DFT results

| Compound | Space group | Case | Method | Remark | Diffusion activation energy Q in the c direction at 300 °C for net transport of entire formula units (not tracer diffusion) [eV] | Base-10 logarithm of the formula-unit diffusion coefficient for net, non-tracer transport parallel to c, in cm²/s, at 100 °C | Base-10 logarithm of the formula-unit diffusion coefficient for net, non-tracer transport parallel to c, in cm²/s, at 300 °C | Base-10 logarithm of the formula-unit diffusion coefficient for net, non-tracer transport parallel to c, in cm²/s, at 400 °C |
|---|---|---|---|---|---|---|---|---|
| orthorhombic calcium monosilicide (CaSi) | Cmcm | exactly stoichiometric | RPBE + transition-state theory with r2SCAN vibrations | the same calculation in r2SCAN missed its lab check on diffusion in compounds; a lower path may exist | 2.37 | -32.5 | -21.4 | -18.3 |
| NbSi2 | P6222 | 0.2 at.% excess Si | RPBE + transition-state theory with r2SCAN vibrations | the same calculation in r2SCAN missed its lab check on diffusion in compounds; a lower path may exist | 3.73 | -53.8 | -36.0 | -31.2 |